DFT results

InF3 (R-3c), (01-12) surface, ending in half a plane of F over F and In, from the bulk band edges by HSE → ionization potential 12.49 eV
strontium dioxide (SrO$_2$) (Pnma), (1 0 0) face, terminated by SrO$_2$ over SrO$_2$, from the bulk band edges by r²SCAN → ionization potential 3.93 eV
Zn2Fe3VO8 (C2/m), (100) surface, ending in FeVO4 over Zn, from the bulk band edges by r2SCAN+U → ionization potential 5.19 eV
Ti$_2$Pt$_2$GaSb (I-42d), (1 1 2) face, terminated by Ti over Ti and 2 Pt, from the bulk band edges by HSE → ionization potential 4.19 eV